Calculated properties

Calculations on a neutral Sc vacancy in Sc2Au2Zn3 in C2/m (28-atom cell) with r²SCAN+SOC yield a density of states within about 0.4 eV of the Fermi level of 0.509 states/eV per atom.